## Co substituting for Ni at the Σ5 (210)[001] symmetric tilt grain boundary in fluorite NiSi2, solute concentration at the boundary of 1 atom/1.30 nm²
r2SCAN results
remark: not checked against measurements
segregation energy from a substitutional site in bulk NiSi2 (negative if bound) (most stable site): 0.11 eV